Simulation summary

Within r2SCAN meta-GGA, CaTmMn2C2 in P-4m2 is found to have a density of 5.74 g/cm³, an energy above competing phases of 90 meV/atom and a states at Fermi level of 0.29 per eV per atom.
GeSe2 in P42/nmc (non-spin-polarized) was studied in r2SCAN+rVV10, where its density equals 4.99 g/cm³ and its cohesive energy equals 3.43 eV/atom. In experiments on GeSe2 (layered, α-GeS2 type, P21/c), the density is 4.39 g/cm³. In experiments on GeSe2 (phase not stated), the cohesive energy is 3.14 eV per atom (heats of formation).
Within r2SCAN+rVV10, TiAlAs2 in P3m1 is found to have a density of 4.57 g/cm³, an energy above competing phases of 323 meV/atom, a cohesive energy of 4.22 eV/atom and a states at Fermi level of 0.24 per eV per atom.
Within r2SCAN meta-GGA, RbNiO2 in I-42d is found to have a density of 4.59 g/cm³, an energy above competing phases of 80 meV/atom and a cohesive energy of 4.02 eV/atom.
BiSc2AlTe5 in Pm was studied in r2SCAN+rVV10, where its density equals 5.65 g/cm³, its energy above competing phases equals 32 meV/atom, its cohesive energy equals 3.98 eV/atom and its states at Fermi level equals 0.05 per eV per atom.
YHf3N5 in R3 was studied in r2SCAN meta-GGA, where its density equals 10.74 g/cm³, its energy above competing phases equals 226 meV/atom and its cohesive energy equals 6.93 eV/atom.
RuAu3P3 in P21 was studied in r2SCAN+rVV10, where its density equals 11.52 g/cm³, its energy above competing phases equals 68 meV/atom, its cohesive energy equals 4.39 eV/atom and its states at Fermi level equals 0.17 per eV per atom.
Within r2SCAN meta-GGA, InGeSi in P-3m1 is found to have a density of 5.06 g/cm³ and a cohesive energy of 3.63 eV/atom.
Within r2SCAN+U, CoSbO4 in P21/c is found to have a density of 6.25 g/cm³.
CdZn2CrN4 in I-4 was studied in r2SCAN meta-GGA, where its density equals 5.99 g/cm³, its energy above competing phases equals 138 meV/atom and its cohesive energy equals 3.45 eV/atom.
Within r2SCAN meta-GGA, SrMgMo2N4 in P-3m1 is found to have a density of 6.83 g/cm³, an energy above competing phases of 117 meV/atom and a cohesive energy of 5.13 eV/atom.
Within r2SCAN+rVV10, CrRuTe3 in C2/m is found to have a density of 7.69 g/cm³, an energy above competing phases of 125 meV/atom, a cohesive energy of 3.88 eV/atom and a states at Fermi level of 0.31 per eV per atom.
Within r2SCAN+rVV10, Zn2Nb2Se5 in P-3m1 (non-spin-polarized) is found to have a density of 6.23 g/cm³, a cohesive energy of 4.11 eV/atom and a states at Fermi level of 0.456 per eV per atom.
Within rev-vdW-DF2, SbB2O3F3 in P-1 is found to have a density of 3.67 g/cm³ and an energy above competing phases of 23 meV/atom.
Within r2SCAN+rVV10, Cu2Se3 in Cmc21 is found to have a density of 6.09 g/cm³, an energy above competing phases of 18 meV/atom, a cohesive energy of 3.42 eV/atom and a states at Fermi level of 0.50 per eV per atom.
Within r2SCAN meta-GGA, Ba2MnAlN3 in Cmce is found to have a density of 5.27 g/cm³, an energy above competing phases of 127 meV/atom and a cohesive energy of 4.50 eV/atom.
Within r2SCAN meta-GGA, NbGe6 in Cmcm is found to have a density of 6.22 g/cm³, an energy above competing phases of 196 meV/atom, a cohesive energy of 4.19 eV/atom and a states at Fermi level of 0.35 per eV per atom.
CaPt3P2F2 in C2/m was studied in r2SCAN meta-GGA, where its density equals 9.66 g/cm³, its energy above competing phases equals 92 meV/atom, its cohesive energy equals 5.30 eV/atom and its states at Fermi level equals 0.22 per eV per atom.
Ba2Ni3Ir5 in R-3m was studied in r2SCAN meta-GGA, where its density equals 13.41 g/cm³, its energy above competing phases equals 161 meV/atom, its cohesive energy equals 5.43 eV/atom and its states at Fermi level equals 0.91 per eV per atom.
L21 Co2VSi was studied in r2SCAN meta-GGA, where its density equals 7.34 g/cm³, its energy above competing phases equals -54 meV/atom, its cohesive energy equals 5.15 eV/atom and its states at Fermi level equals 0.66 per eV per atom.
NbFe2AlC2 in P63/mmc was studied in DFT (PBEsol), where its density equals 6.61 g/cm³, its energy above competing phases equals 67 meV/atom and its states at Fermi level equals 0.60 per eV per atom.
Within r2SCAN meta-GGA, SrTa3O4 in Amm2 is found to have a density of 10.13 g/cm³, an energy above competing phases of 96 meV/atom, a cohesive energy of 7.11 eV/atom and a states at Fermi level of 0.38 per eV per atom.
Sn2SiTe6 in P63/mcm was studied in r2SCAN+rVV10, where its density equals 5.50 g/cm³, its energy above competing phases equals 137 meV/atom, its cohesive energy equals 3.01 eV/atom and its states at Fermi level equals 0.51 per eV per atom.
Within r2SCAN meta-GGA, MgNiAs in Pnma is found to have a density of 5.85 g/cm³, an energy above competing phases of 27 meV/atom, a cohesive energy of 3.58 eV/atom and a states at Fermi level of 0.46 per eV per atom.